DFT results

1. Ti3NbC2N2 in Cmmm: DFT (r2SCAN) electrical resistivity at 300 K 23 μΩ·cm
2. TiGe in Pnma: DFT (r2SCAN) (remark: doubtful) electrical resistivity at 300 K 30 μΩ·cm [observed: resistivity 152.2 μΩ cm (298 K)]
3. MgTi4SnC2 in P-6m2: DFT (r2SCAN) electrical resistivity at 300 K 18 μΩ·cm
4. Ca2YS3 in P-3m1: DFT (r2SCAN) electrical resistivity at 300 K 36 μΩ·cm
5. Ti6PtTe2 in P-62m: DFT (r2SCAN) electrical resistivity at 300 K 62 μΩ·cm
6. YIr2Al3 in P6/mmm: DFT (PBEsol) electrical resistivity at 300 K 22 μΩ·cm
7. SrAlSi in I41md: DFT (PBEsol) electrical resistivity at 300 K 68 μΩ·cm
8. WMo2 in Cmme: DFT (r2SCAN) (remark: doubtful) electrical resistivity at 300 K 6 μΩ·cm